DFT results

We ran DFT (PBE) on 3C-CSi [F-43m] and found that its total energy with respect to the P63mc structure (form 1) is 0.56 meV/atom.
When 4H-ZnS [P63mc] (started as P63mc (form 2)) is calculated with WC (remark: doubtful: it includes the strain energy of another functional's geometry), the total energy with respect to the P63mc structure (form 1) is 0.12 meV/atom.